Calculated properties

* GaAs (F-43m) with F on 6.25% of the As sites (1.4×10²¹ cm⁻³), non-SOC calculation, ordered array of charge-neutral dopants, local symmetry C2v, undoped lattice constants from r2SCAN: r2SCAN meta-GGA (remark: not checked against measurements; the host is distorted throughout the cell; one dopant per cell can't show mixed charge states) number of free carriers per dopant atom in the host bands 0.00